formula, space group, method, orbital-resolved DOS at E_F for Ba 5d (eV⁻¹ per Ba atom), orbital-resolved DOS at E_F for Sr 4d (eV⁻¹ per Sr atom), orbital-resolved DOS at E_F for Os 5d (eV⁻¹ per Os atom), orbital-resolved DOS at E_F for O 2p (eV⁻¹ per O atom)
OsSrBa2O6, I4/m, r2SCAN meta-GGA, 0.087, 0.10, 1.75, 0.28